Computed values

InGaZnO4 quenched into the amorphous state at 3 K ps⁻¹, O atom (bonded to 1 In, 2 Ga and 1 Zn; 3.57 Å from the defect) at an O vacancy (charge 0; the missing O was bonded to 1 In, 1 Ga and 2 Zn; nearest metals Zn at 1.4 Å, Zn at 1.7 Å, In at 2.3 Å, Ga at 2.7 Å and Ga at 3.1 Å) | DFT (r2SCAN) (remark: such values missed their lab check; a learned potential made the glass; includes a lasting rearrangement of the glass) | oxygen-17 quadrupolar coupling C_Q: 3.58 MHz | quadrupole asymmetry parameter η: 0.55